Q: What does TASK give for interstitial H near the Ge(001)/GeO2 interface (depth 6.3 Å in Ge (interface 1), bonded to 2 Ge in charge state +1 and to 1 Ge in charge state -1) (remark: one site in one model; shallow levels aren't counted; its depth differs with its charge)?
A: The stable charge state at the Ge VBM is 1 e and the stable defect charge at the n-type limit of the Ge gap (EF = E_CBM) is -1 e.